Simulation summary

Compound & System & Functional & Remark & ΔE$_{rxn}$ per molecule (vs uncoated surface + gas, negative if favourable) [eV] \\
\hline
adsorbate-free Cu(100) surface & ordered monolayer of the thiol C2H6S (R-SH → RS* + ½ H2, R = ethyl), 4.51 molecules/nm², 2 per cell & BEEF-vdW on rev-vdW-DF2 geometries & not checked against measurements; without the metal adatoms that real thiolates bind & -1.12 \\